Calculated properties

DFT (r2SCAN) run on oxygen-deficient wurtzite ZnO (6.25% of O sites vacant, no charge compensation), single-domain configuration, supercell of Zn48O45, σij = 0 for all components (remark: not checked against measurements; may be wrong, to judge by measurements) finished: d33 = 10.2 pm/V, d31 = -4.8 pm/V, d15 = -9.7 pm/V, clamped-film piezoelectric coefficient d33,f along c = 5.62 pm/V
r2SCAN ΔSCF on r2SCAN+rVV10 geometries run on α-cristobalite SiO2(101) with 4.9 single silanols per nm², O atom (bonded to C and Al) of intact adsorbed Al(OiPr)3, coverage 0.61 per nm² (remark: its lab check passed, but had no case like this) finished: O 1s XPS peak position on a binding-energy scale zeroed at the adsorbate-free surface's vacuum level and calibrated with one measured line = 536.29 eV, ΔBE(O 1s) vs. the substrate peak = -1.68 eV, initial-state contribution to the substrate-referenced oxygen 1s binding-energy shift = -1.61 eV, final-state contribution to the O 1s core-level shift relative to the substrate peak = -0.07 eV
r2SCAN with semicore states run on amorphous In-Zn-O with In:Zn = 1:5, Zn atom (bonded to 4 O at 1.92 to 2.06 Å) (the higher in coupling of 2 such), pristine structure from quench run 1 (remark: such values missed their lab check; a learned potential made the glass) finished: ⁶⁷Zn quadrupole coupling C_Q (eQV_zz/h) = 27.3 MHz
r2SCAN on r2SCAN+rVV10 geometries run on hydrogen-passivated Si(111) surface with one H per outermost Si atom finished: surface-normal component of the clamped-ion dielectric tensor at the center of a thin slab = 10.5
RPBE on r2SCAN geometries run on Ag substituted at the Ti position in non-crystalline Ti47N33O20, site average (remark: not checked against measurements; a learned potential made the glass; some hops don't start from their lowest state; only 2 sites gave a value; sites were chosen for an easy hop of the host's atom) finished: vacancy exchange barrier with a neighboring Ti vacancy = 0.31 eV
scalar-relativistic r2SCAN run on Co + Mo system (two neutral atoms in free space), lowest-energy electronic solution found, classical scattering integral over the repulsive part of the pair potential, Mo impact on Co at rest, energy as E_lab (remark: not checked against measurements) finished: nuclear stopping cross-section εn at an incident energy of 263 eV = 445 eV Å², nuclear stopping cross-section εn at an incident energy of 788 eV = 871 eV Å², nuclear stopping cross-section εn at an incident energy of 2628 eV = 1680 eV Å², nuclear stopping cross-section εn at an incident energy of 7884 eV = 2700 eV Å²
B2GP-PLYP-D3(BJ)//ωB97X-D3(BJ) run on process TiI(g) + e⁻ → Ti⁺(g) + I(g) + 2e⁻ (remark: not checked against measurements; includes a large, rough spin-orbit shift) finished: 0 K thermochemical limit for the reaction = 9.74 eV
ωB97M-V/SMD//B3LYP-D4 with no outer waters run on aqueous complexation reaction [In(H2O)6]³⁺ + Cl⁻ = [InCl(H2O)5]²⁺ + H2O (remark: this method missed its lab check; the method's mean absolute error on like measurements is 8.1 log units) finished: log10 of the association constant at 25 °C = 14.0, standard reaction free energy ΔG° at 25 °C = -79.8 kJ/mol